{"compound": "substitutional Ir on the Ru site in amorphous Ru70Ta30", "system": "site average", "method": "RPBE on r²SCAN geometries", "remark": "the same calculation in r2SCAN missed its lab check; a learned potential made the glass; sites were chosen for an easy hop of the host's atom", "Ea(vacancy hop) − Ea(Ru self-hop), from barrier difference minus vacancy binding [eV]": 0.00}
{"compound": "substitutional Ir on the Ru site in amorphous Ru50Zr50", "system": "site average", "method": "RPBE on r²SCAN geometries", "remark": "the same calculation in r2SCAN missed its lab check; a learned potential made the glass; sites were chosen for an easy hop of the host's atom", "Ea(vacancy hop) − Ea(Ru self-hop), from barrier difference minus vacancy binding [eV]": 0.08}